We ran r2SCAN on K<sub>2</sub>URuO<sub>6</sub> (potassium uranium ruthenium oxide) (Fm-3m, no. 225) and found that its average Bader charge of K is 0.84 e, its average Bader charge of U is 2.91 e, its average Bader charge of Ru is 1.95 e and its average Bader charge of O is -1.09 e.

When Ti<sub>2</sub>PS<sub>10</sub> (P2<sub>1</sub>2<sub>1</sub>2, no. 18) is calculated with r2SCAN+rVV10, the average Bader charge of Ti is 1.77 e, the average Bader charge of P is 1.60 e and the average Bader charge of S is -0.51 e.

We ran r2SCAN+rVV10 on K<sub>2</sub>CaPbSb<sub>2</sub> (potassium calcium lead antimonide) (Ibam, no. 72) and found that its average Bader charge of K is 0.77 e, its average Bader charge of Ca is 1.35 e, its average Bader charge of Pb is 0.16 e and its average Bader charge of Sb is -1.52 e.

We ran r2SCAN on Mg<sub>3</sub>RhAl<sub>3</sub>Si<sub>2</sub> (magnesium rhodium aluminum silicide) (P-62m, no. 189) and found that its average Bader charge of Mg is 1.61 e, its average Bader charge of Rh is -3.88 e, its average Bader charge of Al is 1.50 e and its average Bader charge of Si is -2.73 e.

We ran r2SCAN on the Mn-Ni-Pd compound MnNi<sub>2</sub>Pd (P4/mmm, no. 123) and found that its average Bader charge of Mn is 0.79 e, its average Bader charge of Ni is -0.08 e and its average Bader charge of Pd is -0.63 e.

We ran r2SCAN on the Cr-Ni-Zn compound CrNi<sub>5</sub>Zn<sub>4</sub> (P4/mmm, no. 123) and found that its average Bader charge of Cr is 0.68 e, its average Bader charge of Ni is -0.31 e and its average Bader charge of Zn is 0.22 e.

When ScTeI (Pmmn) is calculated with r2SCAN+rVV10, the average Bader charge of Sc is 1.73 e, the average Bader charge of Te is -1.11 e and the average Bader charge of I is -0.62 e.

When Hf<sub>2</sub>ZrRhAu<sub>2</sub>Al<sub>3</sub> (Amm2, no. 38) is calculated with r2SCAN, the average Bader charge of Hf is 1.72 e, the average Bader charge of Zr is 1.67 e, the average Bader charge of Rh is -3.65 e, the average Bader charge of Au is -2.97 e and the average Bader charge of Al is 1.50 e.

When Zn2FeSbO6 (P21/m) is calculated with r2SCAN+U, the average Bader charge of Zn is 1.36 e, the average Bader charge of Fe is 1.97 e, the average Bader charge of Sb is 3.05 e and the average Bader charge of O is -1.29 e.

When the Mg-Pd-Sn compound MgPdSn<sub>3</sub> (C2/m, no. 12) is calculated with r2SCAN, the average Bader charge of Mg is 1.52 e, the average Bader charge of Pd is -1.35 e and the average Bader charge of Sn is -0.05 e.

When C<sub>18</sub>H<sub>26</sub>N<sub>2</sub>O<sub>20</sub>Yb<sub>2</sub> (P-1, no. 2) is calculated with r2SCAN+rVV10, the average Bader charge of N is -1.33 e, the average Bader charge of H is 0.43 e, the average Bader charge of Yb is 2.28 e, the average Bader charge of C is 0.69 e and the average Bader charge of O is -1.28 e.

We ran r2SCAN on the Mg-Pd-Sn compound Mg<sub>3</sub>Pd<sub>12</sub>Sn (P4/mmm, no. 123) and found that its average Bader charge of Mg is 1.62 e, its average Bader charge of Pd is -0.48 e and its average Bader charge of Sn is 0.90 e.

We ran r2SCAN+rVV10 on the La-Zn-Bi compound La<sub>6</sub>ZnBi<sub>2</sub> (P-62m, no. 189) and found that its average Bader charge of La is 0.88 e, its average Bader charge of Zn is -1.72 e and its average Bader charge of Bi is -1.77 e.

We ran r2SCAN+rVV10 on C<sub>13</sub>H<sub>19</sub>NO (Cc, no. 9) and found that its average Bader charge of C is 0.12 e, its average Bader charge of H is 0.05 e, its average Bader charge of O is -1.17 e and its average Bader charge of N is -1.36 e.

We ran r2SCAN+rVV10 on Rb<sub>4</sub>VTe<sub>4</sub> (rubidium vanadium telluride) (P4<sub>2</sub>/nmc, no. 137) and found that its average Bader charge of Rb is 0.79 e, its average Bader charge of V is 1.20 e and its average Bader charge of Te is -1.09 e.

We ran r2SCAN on Sr<sub>2</sub>RuGaN (strontium ruthenium gallium nitride) (P4/mmm, no. 123) and found that its average Bader charge of Sr is 1.33 e, its average Bader charge of Ru is -0.28 e, its average Bader charge of Ga is -0.98 e and its average Bader charge of N is -1.39 e.

We ran r2SCAN on Sc<sub>2</sub>Ru<sub>3</sub>Si<sub>4</sub> (scandium ruthenium silicide) (C2/c, no. 15) and found that its average Bader charge of Sc is 1.58 e, its average Bader charge of Ru is -1.10 e and its average Bader charge of Si is 0.03 e.

When NaPdNp<sub>2</sub>S<sub>4</sub> (sodium palladium neptunium sulfide) (Cmcm, no. 63) is calculated with r2SCAN, the average Bader charge of Na is 0.89 e, the average Bader charge of Pd is -0.06 e, the average Bader charge of Np is 1.88 e and the average Bader charge of S is -1.15 e.

When MgFeSn4 (I4/mcm) is calculated with r2SCAN, the average Bader charge of Mg is 1.56 e, the average Bader charge of Fe is -0.25 e and the average Bader charge of Sn is -0.33 e.

We ran r2SCAN on the Sr-Cu-Ag-Ga compound Sr<sub>2</sub>Cu<sub>3</sub>AgGa<sub>4</sub> (P-4m2, no. 115) and found that its average Bader charge of Sr is 1.38 e, its average Bader charge of Cu is -0.50 e, its average Bader charge of Ag is -0.57 e and its average Bader charge of Ga is -0.17 e.

We ran r2SCAN+rVV10 on Ga<sub>2</sub>GeAt<sub>6</sub> (R3, no. 146) and found that its average Bader charge of Ga is 0.59 e, its average Bader charge of Ge is 0.60 e and its average Bader charge of At is -0.30 e.

We ran r2SCAN on CsH<sub>2</sub>PO<sub>3</sub> (P2<sub>1</sub>/c, no. 14) and found that its average Bader charge of Cs is 0.91 e, its average Bader charge of H is 0.03 e, its average Bader charge of P is 3.65 e and its average Bader charge of O is -1.54 e.

When the Co-Ru-Ir compound Co<sub>3</sub>RuIr<sub>12</sub> (P4/mmm, no. 123) is calculated with r2SCAN, the average Bader charge of Co is 0.62 e, the average Bader charge of Ru is 0.42 e and the average Bader charge of Ir is -0.19 e.

We ran r2SCAN on the Ta-W-Mo compound TaW<sub>14</sub>Mo (Cmmm, no. 65) and found that its average Bader charge of Ta is 0.80 e, its average Bader charge of W is -0.07 e and its average Bader charge of Mo is 0.13 e.